Simulation summary

When the dication [Co(NH3)5(OH)]²⁺ in water (octahedral, singlet) is calculated with B3LYP-D4/C-PCM with 12 explicit outer waters, the average Co–N distance for coordinated ammonia is 1.975 Å, the average Co–O(hydroxide) bond length is 1.920 Å, the total number of HBs donated to the outer solvating waters is 10 and the number of H-bonds accepted from outer-shell waters is 2.